Formula; Case; Method; Remark; q_TS(Ga) of the reacting atom (Bader) [e]; q_TS(O) of the reacting atom (Bader) [e]; q_TS(Cl) of the reacting atom (Bader) [e]; q_TS(H) of the reacting atom (Bader) [e]
GaAs(110), with one OH on each top Ga and one H on each top As; etch step *Ga + *OH + HCl(g) → *Ga-Cl + H2O(g) (HCl turning OH into H2O), 1.35 nm² cell; r2SCAN+rVV10; "the saddle covers only a later part of the step; the surface is metastable, as it has a lower form"; 1.11; -1.30; -0.74; 0.64